First-principles data

According to HSE06, a (110) slab of Mn₂FePdNi₂ intermetallic (P4mm) (7.7 Å thick layer) (remark: doubtful: it includes the strain energy of another functional's geometry) has a surface formation energy of 1.6 J/m².

According to r²SCAN, iron substituting for cobalt (site 3 of 4) in Co₇Pd₃ intermetallic (P6̄m2) (14.3% Fe doping) has an a-axis lattice constant of 2.608 Å, a unit cell dimension c of 20.86 Å, an average distance from the impurity site to the 12 nearest atoms of 2.637 Å and a relative change in volume per atom of 1.065 %.

At the SOGGA level, a (100) slab of tungsten vanadium oxide (WV₂O₆) (P4₂/mnm) (9.3 Å thick layer) shows a work function of 5.2 eV.

At the r²SCAN level, a neutral iron-site vacancy in Fe₃GaSn₂ intermetallic (P6/mmm) (36-atom supercell) shows an average outward breathing displacement of the defect's nearest neighbours of -0.011 Å and a largest displacement magnitude among host-lattice atoms of 0.065 Å.

At the r²SCAN level, a (010) slab of lutetium tungsten oxide (LuWO₄) (P2/c) (16.4 Å thick layer) shows a DOS near EF (about ±0.2 eV) of 0.468 states/eV per atom.

At the r²SCAN+D3(BJ) level, Bi substituting for Se (site 1 of 4) in TiSn2S2Se4 (Cm) (1 in 12) shows an a-axis lattice constant of 13.90 Å, a lattice parameter b of 3.680 Å, a unit cell dimension c of 9.334 Å, an average distance from the impurity site to the 3 nearest atoms of 2.779 Å and a relative change in volume per atom of 4.614 %.

At the r²SCAN level, a neutral iron-site vacancy in V₂WFe intermetallic (Fm3̄m) (32-atom supercell) (remark: doubtful: the average over energy may be far from the value at the Fermi level itself, and can even change the other way) shows a DOS near EF (about ±0.4 eV) of 0.608 states/eV per atom.

At the HSE12s level, WPt₉In₂ intermetallic (P4/mmm) shows a DOS near EF (about ±0.4 eV) of 0.354 states/eV per atom.